DFT results

The etch step (*O)SiF3 + HCl(g) → *OH + SiClF3(g) (HCl breaking the last Si-O back bond) on hydroxylated (101) face of α-cristobalite (SiO$_2$) bearing 4.9 Q³ silanols per nm² (lateral cell size: 1.63 nm²) was studied in transition-state theory on r2SCAN+rVV10 (remark: this method missed its lab check on barriers), where its log₁₀ of the barrier-crossing rate (s⁻¹ per free site) from the gas phase at 25 °C and 1 Torr equals -12.0, its log₁₀ of the barrier-crossing rate (s⁻¹ per free site) from the gas phase at 250 °C and 1 Torr equals -6.0, its log₁₀ of the barrier-crossing rate (s⁻¹ per free site) from the gas phase at 600 °C and 1 Torr equals -2.8, its log₁₀ of the surface reaction rate constant k (s⁻¹) from the adsorbed state at 25 °C equals -8.9, its log₁₀ of the surface reaction rate constant k (s⁻¹) from the adsorbed state at 250 °C equals 0.0 and its log₁₀ of the surface reaction rate constant k (s⁻¹) from the adsorbed state at 600 °C equals 4.6.

Within transition-state theory on rev-vdW-DF2//r2SCAN+rVV10, the reaction SiH4(g) + H* → SiH3* + H2(g) (exchange with a surface group; the molecule's H atom bonds to the surface group's H atom, and the rest of the molecule stays on the surface) at a surface P atom on H-covered InP(001)-2×2 (1 H/dimer, cell area 1.39 nm²) (remark: not checked against measurements) is found to have a log10 r (r in s⁻¹ per free site), from the gas phase at 1 Torr and 400 °C of -6.1, a log10 r (r in s⁻¹ per free site), from the gas phase at 1 Torr and 550 °C of -4.4, a log10 r (r in s⁻¹ per free site), from the gas phase at 1 Torr and 700 °C of -3.2, a log10 k (s⁻¹) for barrier crossing from the adsorbed state, 400 °C of 1.1 and a log10 k (s⁻¹) for barrier crossing from the adsorbed state, 550 °C of 3.0.

The reaction SiH2Cl2(g) → SiHCl2* + H* (dissociative adsorption) at the two atoms of one dimer (bare Si and bare Si) on clean Si(001)-2×1, with one P atom in the nearest like top site that isn't bonded to the site (2.36 nm² cell) was studied in transition-state theory on HSE06-D3(BJ)//r2SCAN+rVV10 (remark: r2SCAN+rVV10 missed its lab check on barriers), where its log10 r (r in s⁻¹ per free site), from the gas phase at 1 Torr and 400 °C equals 3.5, its log10 r (r in s⁻¹ per free site), from the gas phase at 1 Torr and 600 °C equals 3.0, its log10 r (r in s⁻¹ per free site), from the gas phase at 1 Torr and 800 °C equals 2.8, its log10 r (r in s⁻¹ per free site), from the gas phase at 1 Torr and 1000 °C equals 2.6, its log10 k (s⁻¹) for barrier crossing from the adsorbed state, 400 °C equals 9.5 and its log10 k (s⁻¹) for barrier crossing from the adsorbed state, 600 °C equals 10.0.

Within transition-state theory on HSE06-D3(BJ)//r2SCAN+rVV10, the reaction PH3(g) → PH2* + H* (dissociative adsorption; PH2 goes to the Si atom and H to the Ge atom) at the two atoms of one dimer (bare Si and bare Ge) on bare Si(001)-2×1 surface (2.36 nm² simulation cell) (remark: r2SCAN+rVV10 missed its lab check on barriers) is found to have a log10 r (r in s⁻¹ per free site), from the gas phase at 1 Torr and 600 °C of 4.7, a log10 r (r in s⁻¹ per free site), from the gas phase at 1 Torr and 800 °C of 4.3, a log10 r (r in s⁻¹ per free site), from the gas phase at 1 Torr and 1000 °C of 4.1, a log10 k (s⁻¹) for barrier crossing from the adsorbed state, 400 °C of 5.7, a log10 k (s⁻¹) for barrier crossing from the adsorbed state, 600 °C of 7.2 and a log10 k (s⁻¹) for barrier crossing from the adsorbed state, 800 °C of 8.3.